When polar orthorhombic ZrO2 (space group 29) with a cation-site Ti fraction of 6.25% (+2% biaxial strain relative to the polar phase's (001) plane, lowest-energy orientation for this phase, one Zr30Ti2O64 SQS cell) is calculated with r2SCAN+rVV10 (remark: not checked against measurements), the calculated band gap (counting any defect levels) is 3.50 eV.
When P42/nmc tetragonal ZrO2, La on 6.25% of cation sites, compensating O vacancies on 1.56% of O sites (-2% biaxial strain relative to the polar phase's (111) plane, lowest-energy orientation for this phase, one Zr30La2O63 SQS cell) is calculated with r2SCAN (remark: not checked against measurements; the tetragonal cell is distorted, and is tetragonal only on average), the calculated band gap (counting any defect levels) is 4.42 eV.
We ran HSE06 on r2SCAN+rVV10 geometries on Ca-Si codoped zincblende AlN with 16.7% and 16.7% of the cations replaced, respectively (unstressed, disorder represented by a single Al32Ca8Si8N48 quasirandom cell) (remark: this method missed its lab check) and found that its calculated band gap (counting any defect levels) is 3.44 eV.
We ran HSE06 on r2SCAN+rVV10 geometries on a perovskite CaTiO3 supercell of 8 formula units with 2 Ti replaced by Ga and 1 O removed (most stable configuration found, stress-free, Pm symmetry) (remark: not checked against measurements) and found that its calculated band gap is 3.96 eV.
We ran HSE06 on r2SCAN+rVV10 geometries on the 180° domain wall on (100) in polar orthorhombic (Pca21) Hf0.5Zr0.5O2 (with the tetragonal pattern kept and the polar layers in register, cations ordered in planes that alternate along c, at -3% biaxial strain across the polar axis) (remark: not checked against measurements) and found that its calculated band gap (of a single domain, on the supercell's k-mesh) is 5.61 eV, its calculated band gap (with the walls, on the supercell's k-mesh) is 5.30 eV, its valence band edge relative to a single domain's is 0.17 eV and its conduction band edge relative to a single domain's is -0.14 eV.
When wurtzite-type AlN with scandium on 25% of the cation sites, filling adjoining basal planes sequentially (Al36Sc12N48 cell at its equilibrium lattice parameters) is calculated with HSE06 (remark: this method missed its lab check), the calculated band gap (counting any defect levels) is 4.35 eV.
When aluminum and fluorine co-doped monoclinic HfO2 (P21/c) with cation-site and anion-site dopant fractions of 6.25% and 3.12% respectively (unstressed, disorder represented by a single Hf30Al2O62F2 quasirandom cell) is calculated with r2SCAN+rVV10 (remark: not checked against measurements), the calculated band gap (counting any defect levels) is 4.55 eV.
We ran HSE06 on r2SCAN+rVV10 geometries on Mg-Ti codoped zincblende GaN with 25% and 25% of the cations replaced, respectively (unstressed, disorder represented by a single Ga24Mg12Ti12N48 quasirandom cell) (remark: this method missed its lab check) and found that its calculated band gap (counting any defect levels) is 2.36 eV.
When Hf0.5Zr0.5O2:Mg (Pca2₁, 3.12% cation-site substitution, 1.56% of O sites vacant for charge balance) ((111)-oriented film at +2% epitaxial strain, biaxial, one Zr16Hf15MgO63 special quasirandom structure, uniform switching through the Pbcm phase, oxygen ions passing through the cation planes) is calculated with HSE06 on r2SCAN+rVV10 geometries, the calculated band gap (at the transition state) is 5.04 eV.
When w-Al0.75Sc0.25N with 6.25% O on the anion sublattice and 2.08% compensating vacancies on the cation sublattice ((0001) thin film under 0% biaxial strain, one quasirandom Al35Sc12N45O3 supercell) is calculated with PBEsol (remark: the same calculation in HSE06 missed its lab check), the calculated band gap (counting any defect levels) is 3.26 eV.
We ran HSE06 on r2SCAN+rVV10 geometries on an antiparallel bilayer of HfS2 on GaS in AbbA CbA stacking (sites lettered from the bottom, anions in capitals, strained to a common lattice) (remark: not checked against measurements) and found that its calculated band gap is 1.66 eV.
When wurtzite-type AlN with yttrium on 8.33% of the cation sites, filling adjoining basal planes sequentially (Al44Y4N48 cell at its equilibrium lattice parameters) is calculated with PBEsol (remark: the same calculation in HSE06 missed its lab check), the calculated band gap (counting any defect levels) is 3.23 eV.
When two-layer HfSe2 with antiparallel alignment and atomic planes ordered AbC AcB from bottom to top (ε_biaxial = -4%, registry given bottom first, anions in caps) is calculated with HSE06 on r2SCAN+rVV10 geometries (remark: not checked against measurements), the calculated band gap is 0.56 eV.
We ran LDA on monoclinic (P21/c) Hf0.5Zr0.5O2 with Te on 3.12% of the cation sites (stress-free, one quasi-random Zr16Hf15TeO64 cell) (remark: not checked against measurements) and found that its calculated band gap (counting any defect levels) is 3.05 eV.
When calcium and niobium co-doped Hf0.5Zr0.5O2, monoclinic P21/c polymorph, 6.25% and 12.5% of cation sites respectively (unstressed, disorder represented by a single Hf13Zr13Nb4Ca2O64 quasirandom cell) is calculated with HSE06 on r2SCAN+rVV10 geometries (remark: not checked against measurements), the calculated band gap (counting any defect levels) is 4.57 eV.
When P42/nmc-phase ZrO2 with 6.25% Sc cation substitution, charge-compensated by vacancies on 1.56% of O sites, plus uncompensated vacancies on another 3.12% of O sites (unstressed, disorder represented by a single Zr30Sc2O61 quasirandom cell) is calculated with HSE06 (remark: not checked against measurements), the calculated band gap (counting any defect levels) is 1.99 eV.
We ran HSE06 on r2SCAN+rVV10 geometries on wurtzite GaN doped with 41.7% Y on the cation sites (fully relaxed, one Ga28Y20N48 SQS, uniform switching through the layered hexagonal (P6_3/mmc) structure) and found that its calculated band gap (at the transition state) is 2.29 eV.
We ran PBEsol on antipolar orthorhombic (Pbca) ZrO2 co-doped with 12.5 cat.% La and 12.5 cat.% Ta (unstressed, disorder represented by a single Zr24La4Ta4O64 quasirandom cell) (remark: not checked against measurements) and found that its calculated band gap (counting any defect levels) is 3.21 eV.
We ran HSE06 on r2SCAN+rVV10 geometries on wurtzite AlN with B on 8.33% of the cation sites ((0001) film at +1% biaxial strain, one quasi-random Al44B4N48 cell, lowest unconstrained path found for polarization reversal in 48 formula units) and found that its calculated band gap (at the transition state) is 5.12 eV.
We ran HSE06 on r2SCAN+rVV10 geometries on polar orthorhombic (Pca21) Hf0.5Zr0.5O2 with Gd on 6.25% of the cation sites and compensating vacancies on 1.56% of the O sites ((111) film at +1% biaxial strain, one quasi-random Hf15Zr15Gd2O63 cell, lowest unconstrained path found for polarization reversal in 32 formula units) (remark: 4f levels left out) and found that its calculated band gap (at the transition state) is 5.29 eV.
We ran r2SCAN+rVV10 on Zn-Hf codoped zincblende GaN with 16.7% and 16.7% of the cations replaced, respectively (unstressed, disorder represented by a single Ga32Zn8Hf8N48 quasirandom cell) (remark: the same calculation in HSE06 missed its lab check) and found that its calculated band gap (counting any defect levels) is 1.93 eV.
When tetragonal (P42/nmc) ZrO2 with Y on 12.5% of the cation sites and compensating vacancies on 3.12% of the O sites (clamped to the polar phase's (111) plane at 0% biaxial strain, in its own lowest orientation, one quasi-random Zr28Y4O62 cell) is calculated with HSE06 on r2SCAN+rVV10 geometries (remark: not checked against measurements; the tetragonal cell is distorted, and is tetragonal only on average), the calculated band gap (counting any defect levels) is 5.51 eV.
When a bilayer of WSSe (Se-W-S from the bottom) on WSSe (S-W-Se from the bottom) in AbA CbC stacking (sites lettered from the bottom, anions in capitals) is calculated with optB86b-vdW (remark: not checked against measurements), the calculated band gap is 1.51 eV.
We ran HSE06 on r2SCAN+rVV10 geometries on ZrO2:Y (Pca2₁, 6.25% cation-site substitution, 1.56% of O sites vacant for charge balance) (uniform switching with polar-spacer interchange, (111) film, ε_biax = -3%, one quasirandom Zr30Y2O63 cell) and found that its calculated band gap (at the transition state) is 4.98 eV.